transition-state theory on optB88-vdW//r2SCAN+rVV10 (no better than guessing on published processes) gives the initial uptake of tetrakis(dimethylamido)hafnium after the inhibitor 2,2,6,6-tetramethyl-3,5-heptanedione (enol) (100 Pa; a full layer wherever it stays) on bare Cu(111) as against amorphous SiO2 with 4.1 × 10¹⁴ OH/cm² (precursor at 10 Pa) (remark: r2SCAN+rVV10 missed its lab check on sticking probabilities; first steps on ideal surfaces, not a film's selectivity; one patch of a glass that a learned potential made; the limits are for a further step that takes 1 s or no time; the slab has a lower form; this approach missed its lab check on selectivity; uptake on Cu(111) may be too high; uptake on SiO2 is rough) a lower limit of log10 of the uptake rate on Cu(111) over that on SiO2 (250 °C) of 2.1 and a upper limit of log10 of the uptake rate on Cu(111) over that on SiO2 (250 °C) of 10.6.